First-principles data

formula & symmetry & system & functional & remark & result \\
\hline
amorphous In-Ga oxide (In:Ga = 1:2) & - & O atom (bonded to 2 In and 1 Ga; to 2 In and 2 Ga without the defect; 2.52 Å from the defect) at an O vacancy (charge +2; the missing O was bonded to 1 In and 2 Ga; nearest metals Ga at 1.7 Å, Ga at 1.9 Å, In at 2.2 Å, In at 3.2 Å and Ga at 3.5 Å) & LAK on r2SCAN geometries & such values missed their lab check; a learned potential made the glass & oxygen-17 quadrupolar coupling C_Q 3.73 MHz \\
Cr3Si-type Mo3Sn & - & no grain boundaries, completely diffuse surface scattering, orientation average & r2SCAN + a Boltzmann size-effect model & not checked against measurements; its bulk resistivity comes from a calculation that missed its lab check & ρ_film (5 nm, 295 K) 26.9 micro-ohm cm; ρ_film (10 nm, 295 K) 22.1 micro-ohm cm; ρ_film (20 nm, 295 K) 19.8 micro-ohm cm; ρ_film (50 nm, 295 K) 18.5 micro-ohm cm \\
stack of α-In2Se3 (fourfold side down), α-In2Se3 (fourfold side down) and α-In2Se3 (fourfold side up) (bottom to top) in AbBcA CbBaC AcBbA stacking & - & stacking order: bottom → top, anions: uppercase & rev-vdW-DF2 with spin-orbit coupling & not checked against measurements; rough, as the gap is nearly or fully closed & VB maximum at 0.35 of the Γ-to-M segment (upper vacuum level set to zero) -5.199 eV; fraction of the VBM probability density in layer 1 from the bottom 0.00 %; fraction of the VBM probability density in layer 2 from the bottom 71 %; fraction of the VBM probability density in layer 3 from the bottom 29 %; vacuum-aligned CBM at fractional position 0.04 along Γ→K (top-side vacuum reference) -5.201 eV; contribution of layer 1 from the bottom to the conduction band minimum 4 % \\
gaseous LuF2 & - & name: lutetium difluoride & ωB97X-D3(BJ) & - & central atom–ligand distance d(Lu–F) 1.947 Å; F–Lu–F angle 118 degrees \\
gas-phase electron-impact dissociative ionization Be(OH) + e⁻ → OH⁺ + Be + 2e⁻ & - & - & B2GP-PLYP-D3(BJ)//ωB97X-D3(BJ) & not checked against measurements & E_th (thermochemical, 0 K) 17.58 eV \\
amorphous SiO2 with 4.1 OH per nm² & - & C atom (bonded to 3 H and O; one of 4 alike) of intact adsorbed Ti(OMe)4, coverage 0.69 per nm² & HSE06 ΔSCF on r2SCAN+rVV10 geometries & its lab check passed, but had no case like this; one small patch, and a learned potential made the glass; the surface is metastable, as it has a lower form & C 1s binding energy (referenced to the vacuum level of the adsorbate-free surface, calibrated to one measured line) 292.17 eV \\
NbIr3 & Pm-3m & r2SCAN structure & PBEsol & - & ballistic-limit conductance per cross-sectional area, current crossing the (001) plane 0.637 ×10¹⁵ S/m²; ballistic-limit conductance per cross-sectional area, current crossing the (110) plane 0.603 ×10¹⁵ S/m²; ballistic-limit conductance per cross-sectional area, current crossing the (111) plane 0.618 ×10¹⁵ S/m² \\
interstitial O at the (10 -6 -4 1)/(8 -6 -2 -9) asymmetric grain boundary (70°) of hcp Ru & - & rank 85 among 137 sites, lowest MLIP energy first, solute density 0.99 nm⁻² & LAK + Landauer transport & the same calculation in r2SCAN missed its lab check on pure metals' clean boundaries & impurity-induced excess boundary resistance (resistance × area) 0.043 fΩ m²; ASR (area-specific resistance) 0.808 fΩ m²; R̄ (incident from (10 -6 -4 1) grain) 53.3 %; R̄ (incident from (8 -6 -2 -9) grain) 58.9 %; Landauer conductance per unit cross-sectional area 0.6940 ×10¹⁵ S/m² \\
amorphous In-Ga oxide (In:Ga = 1:1) & - & O atom (neighbours Ga at 1.89 Å (which has 4 O), Ga at 1.92 Å (5 O), Ga at 2.08 Å (5 O), In at 2.30 Å (6 O); 2.45 Å from the defect) at an O vacancy holding two H (charge 0; as two H on metals; the missing O was bonded to 1 In and 2 Ga; nearest metals Ga at 1.9 Å, Ga at 2.0 Å, In at 2.2 Å, In at 3.2 Å and Ga at 3.2 Å) & r2SCAN ΔSCF & not checked against measurements; a learned potential made the glass & ΔE_B(O 1s) with respect to the pristine-film O average 0.37 eV \\
the reaction SiCl2I* → SiCl2* + I* on Si-terminated tetragonal WSi2(112) & - & - & rev-vdW-DF2 & this method missed its lab check; the saddle has no imaginary mode on a rigid slab; the surface itself rearranges & activation barrier relative to the adsorbed reactant 0.10 eV \\
gas-phase N2⁺ formation via e⁻ + Ni(CO)2(N2) → Ni(CO)2 + N2⁺ + 2e⁻ & - & - & ωB97M-V//ωB97X-D3(BJ) & not checked against measurements & E_th (thermochemical, 0 K) 16.46 eV \\
chlorine-terminated m-HfO2(-111) with a Cl surface density of 9.2 nm⁻² & - & reaction Hf* + Cl* + Htfac(g) → Hf(tfac)* + HCl(g) (tfac = trifluoroacetylacetonate) at a top Hf atom (originally bonded to 4 O and 3 Cl), 1.31 nm² supercell & RPBE//r2SCAN+rVV10 & not checked against measurements; includes the strain of a crowded layer; may include a rearrangement of the surface & ligand-uptake reaction energy -1.84 eV \\
amorphous ternary oxide containing indium and zinc in a mole ratio of 2 to 1 & - & In atom (bonded to 6 O at 2.12 to 2.39 Å), quenched structure 2, no defects & r2SCAN & such values missed their lab check, which had only other elements; a learned potential made the glass & ¹¹⁵In nuclear quadrupole coupling constant (C_Q) 221 MHz; η_Q 0.67 \\
the reaction CH3C(CH3)C(CH3)CH3* → CH3C(CH2)C(CH3)CH3* + H* on Al-terminated RuAl(100) & - & - & RPBE//rev-vdW-DF2 & the reactant is unbound in this method, so this means little & activation barrier relative to the adsorbed reactant 0.98 eV \\
gas-phase dissociative electron attachment e⁻ + AsCl2(OEt) → AsCl2 + OEt⁻ & - & - & r2SCAN-D4//ωB97X-D3(BJ) & not checked against measurements & E_th (thermochemical, 0 K) 1.47 eV \\
gas-phase dissociative ionization e⁻ + HfCp(NH2)2 → HfCp(NH2)⁺ + NH2 + 2 e⁻ & - & - & ωB97M-V//ωB97X-D3(BJ) & not checked against measurements & E_th (thermochemical, 0 K) 10.36 eV \\
aqueous conversion of [Sr(OH)(H2O)7]⁺ (distorted square antiprismatic, singlet) to [Sr(OH)(H2O)6]⁺ (pentagonal bipyramidal, singlet) & - & reaction balanced with liquid water & PBE0-D3(BJ)/SMD//B3LYP-D4 with no outer waters & not checked against measurements & standard-state Gibbs free energy change (25 °C) 9.5 kJ mol⁻¹ \\
Cu & Fm-3m, no. 225 & substitutional-interstitial F-N pair (F on the Cu site), 108 atoms in the defect-free supercell & r2SCAN & - & distance between the fluorine and nitrogen atoms in the most energetically favorable arrangement found 2.62 Å \\
CdS & P63mc, no. 186 & I_2 stacking fault on (0001), biaxially stretched by 2% in the plane & HSE06 on r2SCAN geometries & - & change in electron potential energy across the fault in the direction of the cation face -0.133 eV \\
amorphous InGaZnO4 quenched at 3 K/ps & - & O atom (neighbours Ga at 1.82 Å (which has 4 O), Ga at 1.83 Å (4 O), Zn at 2.00 Å (4 O)), quenched structure 7, no defects & r2SCAN ΔSCF & not checked against measurements; a learned potential made the glass & ΔE_B(O 1s) with respect to the pristine-film O average 0.51 eV \\
loss of a C atom from CNH* to the Ir(111) surface, leaving NH* + C* & - & - & harmonic transition-state theory on optB88-vdW//rev-vdW-DF2 & the same calculation in rev-vdW-DF2 missed its lab check on barriers & log10 k_f(200 °C) in s⁻¹ -9.5; log10 k_f(300 °C) in s⁻¹ -6.0; log10 k_f(400 °C) in s⁻¹ -3.4; common logarithm of the rate constant of the back reaction in s⁻¹ per site, at 300 °C and unit coverages -5.0 \\
transition state of the gas-phase reaction MoOF4 + Si(NH2)4 → Mo(OSi(NH2)3)(NH2)F4 & - & singlet path; second reactant: a molecular model of an amino group; surface modeled: silicon nitride & ωB97X-V & - & length of the breaking Si–N bond 2.26 Å; MBO of the breaking Si–N bond 0.39; Mo-N distance (forming bond) 2.09 Å; Mayer bond order of the forming Mo-N bond 0.85; Si-O distance (forming bond) 1.82 Å; Mayer bond order of the forming Si-O bond 0.63 \\
monoclinic ZrO2 & P21/c, no. 14 & O_{i}-Si_{Zr} complex, minimum-energy configuration at every charge state & r2SCAN & the supercell may bias an open shell's anisotropy; not checked against measurements & minimum eigenvalue of the elastic dipole tensor P(q = +1), electron chemical potential at the VBM (positive for a defect that expands the host) -8.7 eV; P_2 (principal elastic dipole components ordered P_1 ≤ P_2 ≤ P_3, positive = expansive), q = +1, E_F = E_VBM -4.1 eV; highest elastic dipole principal value for the defect with charge +1, Fermi level at the top of the valence band (expansion positive) 9.9 eV \\
argutite (GeO2) & - & F_{O} defect, charge state +1, free-carrier scattering neglected, defect concentration 1 × 10²⁰ cm⁻³, directionally averaged & HSE06 (partly with r2SCAN force constants) + T-matrix and Boltzmann transport & the same calculation in r2SCAN missed its lab check on dopants that give free carriers; the defect's scattering is probably a little low & κ_L reduction at 300 K 8.5 %; increase in thermal resistivity at 300 K 1.8 m K/kW \\
GaN & P63mc & basal 30° Shockley partial, Burgers vector 1/3⟨1-100⟩, line along ⟨11-20⟩, glide plane (0001), core structure: Ga core: glide set, with its core atoms paired along the line; N core: glide set, unreconstructed, dipole array with cores 15 Å apart & HSE06 on r2SCAN geometries & this method missed its lab check; the cell has little or no gap, so it may not be converged; may be wrong, to judge by measurements & energy of the highest occupied state above the bulk valence band maximum, taken over both cores, for a bulk band gap of 3.21 eV 1.38 eV; lowest unoccupied level relative to the bulk VBM (over both cores, bulk band gap 3.21 eV) 1.73 eV \\
bare Mo(110) vs. β-Si3N4(0001), σ(OH) = 6.0 nm⁻², σ(NH) = 6.0 nm⁻² & - & initial uptake of Mo(C6H6)2 with no inhibitor, precursor partial pressure 10 Pa & transition-state theory on rev-vdW-DF2//r2SCAN+rVV10 (no better than guessing on published processes) & this method missed its lab check on sticking probabilities; first steps on ideal surfaces, not a film's selectivity; the limits are for a further step that takes 1 s or no time; the slab has a lower form; this approach missed its lab check on selectivity; uptake on Mo(110) may be too high; uptake on hydroxylated Si3N4 may be too low & lower bound of log10 of the Mo(110)-to-hydroxylated-Si3N4 uptake-rate ratio at 150 °C 15.5; lower bound of log10 of the Mo(110)-to-hydroxylated-Si3N4 uptake-rate ratio at 250 °C 13.3; lower bound of log10 of the Mo(110)-to-hydroxylated-Si3N4 uptake-rate ratio at 350 °C 11.8; upper limit of log10 of the uptake rate on Mo(110) over that on hydroxylated Si3N4 at 150 °C 17.8; upper limit of log10 of the uptake rate on Mo(110) over that on hydroxylated Si3N4 at 250 °C 17.8; upper limit of log10 of the uptake rate on Mo(110) over that on hydroxylated Si3N4 at 350 °C 17.7 \\
amorphous In-Ga oxide (In:Ga = 2:1) & - & O atom (bonded to 2 In and 1 Ga at 1.86 to 2.13 Å) (the higher in coupling of 2 such), defect-free, quenched sample 1 & r2SCAN with semicore states & such values missed their lab check; a learned potential made the glass & oxygen-17 quadrupolar coupling C_Q 5.79 MHz \\
amorphous InGaZnO_x (In/Ga/Zn molar ratio 2/1/2) & - & hydroxyl's H at interstitial H (charge -1; with two electrons trapped on metals) & HSE06 on r2SCAN geometries & such values missed their lab check, which had only other elements; a learned potential made the glass; most sites may ionize in a larger cell; some sites aren't minima in HSE06; most sites include a lasting rearrangement of the glass; most sites are probably less stable than at charge +1 & mean magnitude of the ²H quadrupolar coupling constant C_Q over 16 sites 0.231 MHz; minimum magnitude of the ²H quadrupolar coupling constant C_Q over 16 sites 0.160 MHz; max abs(C_Q) for ²H over 16 sites 0.305 MHz; SD (1σ) of abs(C_Q) for ²H over 16 sites 0.050 MHz; ²H nuclear quadrupole coupling constant C_Q for H on O coordinated to 2 In and 1 Zn (mean absolute value, 3 sites) 0.224 MHz; ²H nuclear quadrupole coupling constant C_Q for H on O coordinated to 1 In and 1 Zn (mean absolute value, 3 sites) 0.238 MHz \\
N2 interstitial in amorphous Ga-Zn oxide with a cation ratio of Ga:Zn = 1:1 & - & next to a void, where at charge 0 it settles as molecular N2, both N atoms lacking metal bonds, Fermi level at the bottom of the conduction band, N2 gas as the reference state & r2SCAN & a learned potential made the glass; not checked against measurements; without dispersion; one site in one model & formation energy in charge state 0 0.68 eV \\
single adsorbed F atom on Si-terminated PtSi(011), cell axes ordered b < a < c & - & - & detailed balance with unit sticking on optB88-vdW//rev-vdW-DF2 & the same calculation in rev-vdW-DF2 missed its lab check on binding energies & log10 of the thermal desorption rate constant k_des in s⁻¹ at 200 °C -45.0; log10 of the thermal desorption rate constant k_des in s⁻¹ at 300 °C -34.6; log10 of the thermal desorption rate constant k_des in s⁻¹ at 400 °C -27.3 \\
elementary step CCHCHCHCC* + * → CCCHCHCC* + H* on Mo(321) & - & - & rev-vdW-DF2 & - & C–H distance in the transition state, breaking bond 1.71 Å; modulus of the imaginary harmonic frequency of the transition structure on a rigid slab 1075 cm^-1; net Bader charge of the adsorbate at the transition state -2.88 e; zero-point energy correction to the forward activation energy -0.19 eV \\
amorphous In-Ga-Zn oxide (In:Ga:Zn = 1:1:2) & - & O atom (bonded to 1 Ga and 3 Zn; 2.96 Å from the defect) at interstitial H (charge +1; as a hydroxyl; nearest metals In at 2.5 Å, In at 2.6 Å, Zn at 2.7 Å, In at 2.8 Å and Zn at 2.8 Å) & r2SCAN & such values missed their lab check; a learned potential made the glass & oxygen-17 quadrupolar coupling C_Q 2.10 MHz; η_Q 0.62 \\